Calculated properties

Compound; Case; Theory; Remark; Energy of the transition state less that on the clean surface, both relative to the gas [eV]
reaction Rh(MeCp)(chd)* → Rh(MeCp)* + chd* on Rh(211) precovered with 7.9 NH per nm²; 1.78 nm² cell, chd: 1,3-cyclohexadiene; r2SCAN+rVV10//rev-vdW-DF2; "the same calculation in rev-vdW-DF2 missed its lab check on clean surfaces' barriers; DFT didn't follow the whole path; the slab's lower magnetic state isn't used; it binds differently on the clean surface; the clean surface's value is doubtful"; 4.00
decomposition of AlH3(N(CH3)3)* to AlH3* + N(CH3)3* on Ir(111) with a preadsorbed Cl layer of 6.8 nm⁻²; in-plane cell area 1.03 nm²; rev-vdW-DF2; "this method missed its lab check on clean surfaces' barriers; only an estimate, as no saddle converged; the clean surface's value is doubtful"; -0.11
reaction Ti(N(CH3)2)2Cl2* → Ti(N(CH3)2)2Cl* + Cl* on Al-terminated Al3Ti(110) precovered with 7.1 CH3 per nm²; in-plane cell area 1.4 nm²; RPBE//rev-vdW-DF2; "the layer has a lower arrangement that the search missed; the layer rearranges into a higher form than its reference, and a lower one may exist; the search may have missed a lower arrangement of the layer; the layer is metastable; only an estimate, as no saddle converged; it binds differently on the clean surface"; 1.74
the reaction SiH2Cl2* → SiH2Cl* + Cl* on Si-terminated CoSi2(111) precovered with 0.7 iPr-dad per nm²; 1.49 nm² cell, iPr-dad: 1,4-diisopropyl-1,4-diazabutadiene; rev-vdW-DF2; "this method missed its lab check on clean surfaces' barriers; the clean surface was searched harder than the layer; the clean surface's cell may differ in width; it binds differently on the clean surface"; -0.30
H2(ads) → 2 H(ads) on Al/Ir-terminated IrAl(110), H precoverage 11.7 nm⁻²; in-plane cell area 1.02 nm²; optB88-vdW//rev-vdW-DF2; "the same calculation in rev-vdW-DF2 missed its lab check on clean surfaces' barriers; the clean surface's value is doubtful; it binds differently on the clean surface"; 0.93
HCHO(ads) → HCO(ads) + H(ads) on acetylacetonate-covered Ru(0001) (2.5 ligands/nm²); 1.59 nm² cell, acac: acetylacetonate; RPBE//rev-vdW-DF2; the clean surface's cell may differ in width; 0.67
reaction Ni(Me-amd)2* → Ni(CH3NC(CH3)NCH2)(Me-amd)* + H* on Al/Ni-terminated NiAl(110) precovered with 2.4 Me-amd per nm²; 1.64 nm² cell, Me-amd: N,N'-dimethylacetamidinate; rev-vdW-DF2; "this method missed its lab check on clean surfaces' barriers; it binds differently on the clean surface"; 1.74
the reaction Ni(tmeda)Cl2* → Ni(CH3N(CH2)CH2CH2N(CH3)CH3)Cl2* + H* on Ni/Si-terminated NiSi(111) precovered with 3.9 I per nm²; 1.54 nm² cell, tmeda: tetramethylethylenediamine; RPBE//rev-vdW-DF2; "the barrier may be too high, as the path starts above the reactants' lowest state; the barrier may be too low, as DFT didn't follow the whole path; may be bound too weakly, as this method favours another spin; it binds differently on the clean surface"; 1.05
the reaction SiH(CH3)3* → Si(CH3)3* + H* on Mo(110) precovered with 8.0 Cl per nm²; 1.12 nm² cell; rev-vdW-DF2; "this method missed its lab check on clean surfaces' barriers; the layer rearranges into a higher form than its reference, and a lower one may exist; the clean surface's value is doubtful"; 0.55
reaction PtCl2(CO)2* → PtCl2(CO)* + CO* on Si-terminated PtSi(011) (axes b < a < c) precovered with 5.7 I per nm²; in-plane cell area 1.58 nm²; optB88-vdW//rev-vdW-DF2; "the same calculation in rev-vdW-DF2 missed its lab check on clean surfaces' barriers; the surface itself rearranges; the layer rearranges into a higher form than its reference, and a lower one may exist; getting through the layer probably has a higher barrier; only an estimate, as no saddle converged; it binds differently on the clean surface; the clean surface's value is doubtful"; 2.37
Ir(CH2CHCH2)* → Ir(CH2CHCH)* + H* elementary reaction on Si-terminated IrSi ((011) facet, axes b < a < c) with an Si precoverage of 15.3 per nm²; in-plane cell area 1.57 nm²; r2SCAN+rVV10//rev-vdW-DF2; "the same calculation in rev-vdW-DF2 missed its lab check on clean surfaces' barriers; the surface itself rearranges; the layer is metastable; it binds differently on the clean surface"; -1.09
Si2H6* dissociation into SiH3SiH2* and H* on Si-terminated Mo3Si(110) with 7.4 preadsorbed Br atoms per nm²; in-plane cell area 1.35 nm²; optB88-vdW//rev-vdW-DF2; "the same calculation in rev-vdW-DF2 missed its lab check on clean surfaces' barriers; the layer rearranges into a higher form than its reference, and a lower one may exist; it binds differently on the clean surface"; 1.95
the reaction Al(CH3)2Cl* → Al(CH3)2* + Cl* on Al-terminated γ-TiAl(110) precovered with 6.6 I per nm²; 1.37 nm² cell; r2SCAN+rVV10//rev-vdW-DF2; "the same calculation in rev-vdW-DF2 missed its lab check on clean surfaces' barriers; the surface itself rearranges; the layer rearranges into a higher form than its reference, and a lower one may exist; may include a further rebuilding of the surface; the slab's lower magnetic state isn't used; it binds differently on the clean surface"; 1.12
reaction H2* + I* → HI* + H* on Al-terminated Al3Ta(110) precovered with 6.5 I per nm²; in-plane cell area 1.4 nm²; r2SCAN+rVV10//rev-vdW-DF2; "the same calculation in rev-vdW-DF2 missed its lab check on clean surfaces' barriers; the layer has a lower arrangement that the search missed; the layer rearranges into a higher form than its reference, and a lower one may exist; only an estimate, as no saddle converged"; 0.95
the reaction Cu(Me-amd)* → Cu* + Me-amd* on Al-terminated θ-CuAl2(001) precovered with 2.7 CH3CH(CH2)CH3 per nm²; 1.46 nm² cell, Me-amd: N,N'-dimethylacetamidinate; optB88-vdW//rev-vdW-DF2; "the same calculation in rev-vdW-DF2 missed its lab check on clean surfaces' barriers; the saddle has no imaginary mode on a rigid slab; the surface itself rearranges; the search may have missed a lower arrangement of the layer; the clean surface was searched harder than the layer"; -0.25
RhCl3* → RhCl2* + Cl* on Al/Rh-terminated RhAl(110) with 5.9 Cl/nm² preadsorbed; in-plane cell area 1.01 nm²; optB88-vdW//rev-vdW-DF2; "the same calculation in rev-vdW-DF2 missed its lab check on clean surfaces' barriers; the saddle has no imaginary mode on a rigid slab"; 1.43
the reaction TaBr5* → TaBr4* + Br* on Si-terminated TaSi2(10-12) precovered with 6.5 Br per nm²; 1.53 nm² cell; optB88-vdW//rev-vdW-DF2; "the same calculation in rev-vdW-DF2 missed its lab check on clean surfaces' barriers; the clean surface was searched harder than the layer; only an estimate, as no saddle converged; it binds differently on the clean surface"; 2.64
reaction Si3H8* → SiH3SiH2* + SiH3* on Co/Si-terminated CoSi(100) precovered with 1.9 (Cp) per nm²; in-plane cell area 1.56 nm²; RPBE//rev-vdW-DF2; the clean surface's cell may differ in width; 0.65
reaction SiCH3* → CH3* + Si* on Si-terminated NbSi2(10-12) precovered with 9.8 C per nm²; in-plane cell area 1.53 nm²; RPBE//rev-vdW-DF2; "the layer has a lower arrangement that the search missed; the surface itself rearranges; counts from the reactant's rearranged layer; the top may be too high, as its layer is in a higher form than the reactant's; the search may have missed a lower arrangement of the layer; may include a further rebuilding of the surface; the layer is metastable"; 1.13
the reaction Si2H6* → SiH3SiH2* + H* on Si-terminated tetragonal WSi2(112) precovered with 8.0 Cl per nm²; 1.24 nm² cell; optB88-vdW//rev-vdW-DF2; "the same calculation in rev-vdW-DF2 missed its lab check on clean surfaces' barriers; the layer has a lower arrangement that the search missed; the saddle has no imaginary mode on a rigid slab; the surface itself rearranges; may include a further rebuilding of the surface; it binds differently on the clean surface"; 0.53
reaction NiCp(NO)* → Ni(NO)* + (Cp)* on Si-terminated NiSi2(111) precovered with 15.6 Ni per nm²; in-plane cell area 1.15 nm²; rev-vdW-DF2; "this method missed its lab check on clean surfaces' barriers; the surface itself rearranges; the clean surface was searched harder than the layer; it binds differently on the clean surface"; -0.73
surface step Mo(CO)6* → Mo(CO)5* + CO* on Si-terminated tetragonal MoSi2(112) with a preadsorbed H coverage of 4.8 nm⁻²; in-plane cell area 1.65 nm²; r2SCAN+rVV10//rev-vdW-DF2; "the same calculation in rev-vdW-DF2 missed its lab check on clean surfaces' barriers; it binds differently on the clean surface"; 0.09
elementary step SiHCl3* → SiHCl2* + Cl* on the Si termination of C54-TiSi2(111) at 8.8 nm⁻² Si precoverage; in-plane cell area 1.36 nm²; r2SCAN+rVV10//rev-vdW-DF2; "the same calculation in rev-vdW-DF2 missed its lab check on clean surfaces' barriers; it binds differently on the clean surface"; 0.18